Calculated properties

At the PBEsol+DMFT level, the (001) surface of CoCr2Se4 (C2/m) (16.3 Å film) shows a largest lasting moment of a d shell in the paramagnet of 3.535 μB and a largest instantaneous moment of a d shell of 3.748 μB.

According to PBEsol+DMFT, MnNi$_6$Sb (P$\bar{6}$m2, no. 187) (remark: not the ground state) has a largest lasting moment of a d shell in the paramagnet of 3.640 μB and a largest instantaneous moment of a d shell of 3.778 μB.

At the PBEsol+DMFT level, NiIn$_6$ (P4/mmm, no. 123) shows a largest lasting moment of a d shell in the paramagnet of 0.071 μB, a largest instantaneous moment of a d shell of 0.952 μB and a mass enhancement of the quasiparticles of 1.089.

At the PBEsol+DMFT level, Co at the Fe position (Co$_{Fe}$) in WFe$_4$Zn (F$\bar{4}$3m, no. 216) (1 of 16 replaced) shows a largest lasting moment of a d shell in the paramagnet of 0.953 μB and a largest instantaneous moment of a d shell of 1.996 μB.